Computed values

rev-vdW-DF2 predicts that SiHCl3 on the mixed cobalt/silicon-terminated CoSi (100) surface (remark: a pose with a barely broken bond is lower; some starts fell apart, so it may be short-lived) has a smallest bond length between Si of the adsorbate and Co of the surface of 2.28 Å, a smallest bond length between Cl of the adsorbate and Co of the surface of 2.28 Å, a maximum Cl-Si bond length within the adsorbate of 2.41 Å and an intra-adsorbate Si–H bond length of 1.48 Å.
rev-vdW-DF2 predicts that SiHCH3 adsorbed on Si-terminated CoSi2(111) has a smallest bond length between Si of the adsorbate and Co of the surface of 2.29 Å, a shortest bond from adsorbate Si to surface Si of 2.40 Å, an intra-adsorbate C–H bond length of 1.10 Å, an intra-adsorbate C–Si bond length of 1.88 Å and an intra-adsorbate Si–H bond length of 1.50 Å.